formula & case & method & remark & molecular adsorption energy (negative if bound) [eV] \\
\hline
clean, unfunctionalized surface of amorphous Al$_2$O$_3$ & bis(ethylcyclopentadienyl)ruthenium adsorbed, surface cell area 1.11 nm² & rev-vdW-DF2//r2SCAN+rVV10 & this method missed its lab check on desorption; includes a rearrangement of the surface; one patch of a glass that a learned potential made & -1.55 \\
amorphous HfO$_2$ surface with an OH density of 6.7 nm⁻² & (cyclopentadienyl)tris(dimethylamido)hafnium adsorbed on a full inhibitor layer of trimethoxy(propyl)silane (bound by Si(nPr)(OMe)3 + H* → SiC5H13O2* + CH4O; 2.5 per nm²), less one molecule per cell,, surface cell area 1.19 nm² & ωB97M-V//r2SCAN+rVV10 & not checked against measurements; one patch of a glass that a learned potential made & -1.18 \\